Computed values

r²SCAN run on Hf4Rh7Si6 (Im-3m) finished: unscreened plasma energy of free electrons = 2.03 eV, lowest plasmon = 20.86 eV, sunlight absorbed by an opaque piece = 48 %, daylight through a 10 nm film = 19 %, mean interband ε2 from 800 to 2500 nm = 13
r²SCAN run on magnesium hafnate (MgHfO3) (Pnma) finished: hydrostatic bulk modulus = 180 GPa
r²SCAN+SOC run on C22H26Br2N2O2 (P-1) finished: valence spin splitting = 0.00 meV, valence spin splitting coefficient α = 0.00 eV Å, conduction spin splitting = 0.00 meV, conduction spin splitting coefficient α = 0.00 eV Å
r²SCAN run on LaSr2Ge6 (P6/mmm) finished: resistivity times mean free path along worst axis = 25.4 ×10⁻¹⁶ Ω m²
r²SCAN+rVV10 run on EuLiCs2Br6 (Fm-3m) finished: mean Bader charge (Cs) = 0.86 e, mean Bader charge (Li) = 0.91 e, mean Bader charge (Eu) = 1.85 e, mean Bader charge (Br) = -0.75 e
r²SCAN run on SrLaPt10 (Pmmm) finished: absorption of a small sphere in water (400 to 700 nm) = 14 μm²/μm³, absorption of a small sphere in water (700 to 1350 nm) = 4.1 μm²/μm³
r²SCAN+U+rVV10 run on MnKCsI4 (P2_1/m) finished: formation energy = -1.36 eV per atom
r²SCAN run on PtRh2Sc5 (I4/mcm) finished: states at the Fermi level = 0.89 per eV per atom
HSE06 run on BiNa2K4Sb (P-6m2) finished: computed band gap = 0.65 eV
r²SCAN run on KV5S8 (Cm) finished: electrons per atom (filled shells, K 3p) = 6.0, band centre from the valence band top (filled shells, K 3p) = -14.32 eV, electrons per atom (filled shells, V 3d) = 3.7, band centre from the valence band top (filled shells, V 3d) = -2.22 eV, electrons per atom (filled shells, S 3p) = 4.7, band centre from the valence band top (filled shells, S 3p) = -3.61 eV
r²SCAN run on Au2AgPt (Cmmm) finished: field gradient Vzz (Ag) = -3.56 ×10²¹ V/m², field gradient's asymmetry (Ag) = 0.86
r²SCAN run on Sn4Cu3NiCa2 (P-4m2) finished: mean Bader basin volume (Ca) = 14.9 Å³, mean Bader basin volume (Ni) = 17.7 Å³, mean Bader basin volume (Cu) = 18.3 Å³, mean Bader basin volume (Sn) = 26.3 Å³